We ran optB88-vdW on rev-vdW-DF2 geometries on an ordered monolayer of the thiol C12H26S (R-SH → RS* + ½ H2, R = dodecyl) on clean TiN(100) (3.2 molecules per nm², 2 per cell) (remark: this kind of calculation missed its lab check; such changes were mostly too negative; noisy by about 0.05 eV) and found that its ΔΦ is 0.88 eV.
When the gas-phase dissociation SiH2Me2 → SiHMe2 + H is calculated with B2GP-PLYP-D3(BJ)//ωB97X-D3(BJ) (remark: not checked against measurements), the 0 K bond dissociation energy is 3.89 eV.